{"formula": "CsLuSeTe", "sg": "R3m", "xc": "PBEsol", "hole mass (harmonic mean over directions) [m_e]": 0.402, "shear modulus (Hill average) [GPa]": 19.47, "Young's modulus (Hill average) [GPa]": 49.08, "elastic constant C11 [GPa]": 58.22, "elastic constant C12 [GPa]": 20.83}
{"formula": "Sc2O2S", "sg": "P-3m1", "xc": "WC", "hole mass (harmonic mean over directions) [m_e]": 0.695}
{"formula": "ordered Mg0.5Hg0.5S", "sg": "P-4m2", "xc": "PBEsol", "hole mass (harmonic mean over directions) [m_e]": 0.343, "shear modulus (Hill average) [GPa]": 16.69, "Young's modulus (Hill average) [GPa]": 45.73, "elastic constant C11 [GPa]": 90.11, "elastic constant C12 [GPa]": 38.85}
{"formula": "AlPOTe3", "sg": "P1", "xc": "PBEsol+D3(BJ)", "remark": "doubtful", "hole mass (harmonic mean over directions) [m_e]": 1.234}
{"formula": "BeZnCd2SeTe3", "sg": "Amm2", "xc": "PBEsol", "hole mass (harmonic mean over directions) [m_e]": 0.192, "shear modulus (Hill average) [GPa]": 20.84, "Young's modulus (Hill average) [GPa]": 54.92, "highest zone-centre vibration of the computed cell [cm⁻¹]": 448.8, "energy of mixing from Be2Cd2SeTe3 and Zn2Cd2SeTe3 in the Amm2 structure [meV/atom]": -7.562, "Poisson's ratio (Hill average)": 0.318}
{"formula": "SrMg2P2O8", "sg": "R-3", "xc": "r2SCAN", "remark": "doubtful", "hole mass (harmonic mean over directions) [m_e]": 2.429}
{"formula": "ordered In0.25Ga0.5Al0.25Sb", "sg": "P3m1", "xc": "MGGAC", "hole mass (harmonic mean over directions) [m_e]": 0.212}
{"formula": "CsO4I", "sg": "I41/amd", "xc": "SG4", "hole mass (harmonic mean over directions) [m_e]": 4.695, "highest zone-centre vibration of the computed cell [cm⁻¹]": 838.5}